Calculated properties

HSE run on AgYMg2 (#216), neutral Y-on-Mg antisite (next to 4 Mg and 4 Y), 32-site supercell, all Δμ = 0 relative to the elemental phases (remark: doubtful: it includes the strain energy of another functional's geometry) finished: E_form = 1.05 eV